PBE0-D3(BJ)//ωB97X-D3(BJ) run on gaseous Hf(OMe)4(PH3), name: tetramethoxo(phosphine)hafnium (remark: not checked against measurements; the ion is at best metastable) finished: adiabatic electron affinity (AEA) = -0.32 eV, anion VDE = 0.89 eV
PBE0-D3(BJ)//ωB97X-D3(BJ) run on the gas-phase oxygen transfer Rh(acac)(CO) + N2O → RhO(acac)(CO) + N2, acac: acetylacetonate (remark: the same calculation in ωB97M-V missed its lab check on activation energies; spin-contaminated) finished: activation enthalpy at 298 K relative to the separated reactants on the singlet surface = 47.2 kJ/mol
PBE0-D3(BJ)//ωB97X-D3(BJ) run on dissociative ionization of gas-phase IrOF2 by electron impact to give IrOF⁺ + F + 2e⁻ (remark: not checked against measurements) finished: minimum energy thermochemically required for the reaction at 0 K = 13.89 eV
r2SCAN+rVV10 run on slab model of the tetragonal HfO2 (112) surface (P42/nmc, free-standing, 8 cation layers), hkl in the 3.6 × 3.6 × 5.2 Å cell setting, O → 2 F substitution at a coverage of 1 per 36 Å² on each surface (remark: not checked against measurements; it may have no barrier to the lower form; only metastable) finished: specific surface energy (mean of both faces, relative to the crystal and free HF and H2O at 0 K) = 0.54 J/m2, excess energy over the bulk monoclinic (P21/c) polymorph and free HF and H2O molecules at 0 K = 281.6 meV per cation, surface reaction energy for HF on the bare film, per O swapped for 2 F with H2O eliminated (negative if downhill) = -3.507 eV, energy relative to the most stable structure found for this film = 60 meV per cation, magnitude of the vacuum-level step across the film = 0.02 eV, ΔIP vs. bare film (bulk VBM reference, mean of both surfaces) = 2.86 eV
LC-ωPBE-D3(BJ)/SMD//B3LYP-D4 with no outer waters run on aqueous conversion of [TaF4(OH)(H2O)] (octahedral, singlet) to [TaF4(OH)(H2O)2] (capped trigonal prismatic, singlet), H₂O(l) used to balance the equation (remark: not checked against measurements) finished: ΔG⦵ at 25 °C = 32.4 kJ/mol
r2SCAN+rVV10 run on antipolar Pbca ZrO2 co-doped with 12.5% Gd and 6.25% Ce on the cation sublattice and charge-compensated by 3.12% vacancies on the O sublattice, fully relaxed, single Zr26Gd4Ce2O62 SQS (remark: not checked against measurements; the antipolar phase is strongly distorted) finished: E − E_mono = -12.8 meV per formula unit
PBE0-D3(BJ) run on the gas-phase reaction BH2(tBu) → BH3 + Me2C=CH2 (remark: the same calculation in ωB97M-V missed its lab check; the saddle lies below the separated products) finished: H_TS − H_reactants at 298 K, single step = 58.1 kJ/mol, ΔS^‡ for one step at 298 K, 1 bar = -15 J/(mol K)
rev-vdW-DF2 run on dissociation of adsorbed CH3CH(CH2)NC(CH3)NCH(CH3)CH3 into adsorbed CH3CH(CH)NC(CH3)NCH(CH3)CH3 and H on the Al/Co-terminated CoAl(110) surface (remark: the program warned about an electronic state) finished: C-H separation at the saddle point for the dissociating bond = 1.68 angstrom, imaginary frequency of the transition state (magnitude, rigid slab) = 756 cm⁻¹, transition-state net Bader charge of the adsorbate = -2.00 e, E_ZPE(TS) − E_ZPE(IS) = -0.13 eV
ωB97M-V//ωB97X-D3(BJ) run on dissociative attachment process e + Zr(SiCl3)Cl3 → Cl⁻ + Zr(SiCl3)Cl2 in the gas phase (remark: not checked against measurements) finished: minimum energy thermochemically required for the reaction at 0 K = 0.89 eV
r2SCAN+rVV10 run on isolated slab with 12 metal-atom layers built from bulk ferroelectric Pca21 Hf0.5Zr0.5O2 in the (001) orientation, c-axis polarization, plane-by-plane Hf/Zr alternation, 1×2 surface supercell, 1 extra O²⁻ on the positive surface and as many missing from the negative surface per 53 Å² (remark: not checked against measurements) finished: fraction of the bulk polar displacement present at the slab centre, along the bulk polar direction = 108 %, magnitude of the in-plane cation off-centering relative to the anions at the slab center = 0.003 angstrom, cation off-centring towards the positive face, measured relative to the anions at the film centre = 0.314 angstrom
scalar-relativistic r2SCAN run on pair of neutral Li and Y atoms in vacuum, putative electronic ground state finished: highest occupied molecular orbital energy at a separation of 0.8 Å = -4.01 eV, highest occupied molecular orbital energy at a separation of 0.9 Å = -3.97 eV, highest occupied molecular orbital energy at a separation of 1 Å = -3.90 eV, highest occupied molecular orbital energy at a separation of 1.1 Å = -3.85 eV, highest occupied molecular orbital energy at a separation of 1.2 Å = -3.80 eV, highest occupied molecular orbital energy at a separation of 1.3 Å = -3.77 eV
transition-state theory on r2SCAN+rVV10 run on amorphous Al2O3 with 7.2 OH per nm², reaction C2H5O* + H2O → EtOH + OH* at a full inhibitor layer of ethanol (bound by EtOH + OH* → C2H5O* + H2O; 5.4 per nm²), 1.11 nm² cell, gas at 10 Pa (remark: this method missed its lab check on layers' densities and losses; one patch of a glass that a learned potential made; the loss may only thin the layer; the reference surface relaxed to a lower form; the slab has a lower form) finished: log10 of the net rate per site in s⁻¹ at 150 °C, for this reaction in the absence of competing ones = 1.3, log10 of the net rate per site in s⁻¹ at 250 °C, for this reaction in the absence of competing ones = 1.2, log10 of the net rate per site in s⁻¹ at 350 °C, for this reaction in the absence of competing ones = 1.1, log10 of the net rate per site in s⁻¹ at 450 °C, for this reaction in the absence of competing ones = 1.1
B2GP-PLYP-D3(BJ)//ωB97X-D3(BJ) run on gaseous NiCpH, name: (cyclopentadienyl)hydridonickel (remark: not checked against measurements) finished: vertical ionisation energy (VIE) = 8.71 eV, adiabatic IE with rearrangement upon ionization = 6.48 eV, anion VDE = 2.14 eV
r2SCAN run on InGaZnO4 quenched into the amorphous state at 3 K ps⁻¹, O atom (neighbours Ga at 1.85 Å (which has 4 O), In at 2.02 Å (5 O), In at 2.13 Å (5 O)), no defects, quench #8 (remark: not checked against measurements; a learned potential made the glass) finished: initial-state ΔBE(O 1s) vs. the O mean in the defect-free film = 0.30 eV
r2SCAN run on interstitial O2 molecule in 2:1:3 amorphous In-Ga-Zn oxide (ratio In:Ga:Zn), charge 0, as a triplet O2 molecule, with O bonded to no metal, and O bonded to Zn at 2.19 Å (remark: a learned potential made the glass) finished: bond distance R_O–O = 1.225 angstrom, largest harmonic vibrational wavenumber with only the defect atoms free to move = 1419 cm⁻¹, avg. Bader charge per atom of that O = -0.12 e
r2SCAN+rVV10 run on CHF3 adsorbate on a clean Cu2O(111) substrate, molecular adsorption, coverage 0.81 nm⁻² (remark: not checked against measurements; the surface is metastable, as it has a lower form) finished: adsorption energy, negative when adsorption is favourable = -0.38 eV